Computed values

Within r2SCAN+rVV10, the (100) surface of Ag₇Ba₈KTe₈F₈ (space group No. 119) is found to have a surface energy of 0.67 J/m2.

The (010) surface of orthorhombic Y₃Ge₅ was studied in DFT (r2SCAN), where its work function equals 3.96 eV.